an adlayer of CH3C on Ir(211), 1.09 nm² cell by r2SCAN+rVV10//rev-vdW-DF2 → ΔEf per adsorbate at 0.9 nm^-2 vs. CH4(g) and H2(g), mean 0.80 eV, ΔEf per adsorbate at 2.7 nm^-2 vs. CH4(g) and H2(g), mean 0.83 eV, ΔEf per adsorbate at 3.7 nm^-2 vs. CH4(g) and H2(g), mean 0.87 eV, ΔEf per adsorbate at 4.6 nm^-2 vs. CH4(g) and H2(g), mean 0.90 eV, ΔEf per adsorbate at 5.5 nm^-2 vs. CH4(g) and H2(g), mean 0.92 eV, ΔEf per adsorbate at 7.3 nm^-2 vs. CH4(g) and H2(g), mean 1.05 eV